Rb4Cd4O2Se3S in P1 by DFT (PBEsol) => me* 0.20 m_0
tetragonal KLaZr2O6 in I-42m by r2SCAN meta-GGA => me* 3.86 m_0
tetragonal Rb2SnBrCl5 in I4mm by r2SCAN meta-GGA => me* 0.49 m_0
MgCd4S3TeSe in Pm by GLLB-SC => me* 0.17 m_0
trigonal LaNiO6I in P312 by r2SCAN+rVV10 => me* 0.78 m_0
YHBrI in R3m by r2SCAN+D3(BJ) => me* 1.04 m_0
monoclinic Fr2Tl3I5 in C2/m by HSE06 hybrid DFT (remark: doubtful) => me* 0.51 m_0
SrMgBiI in R-3m by SCAN => me* 0.35 m_0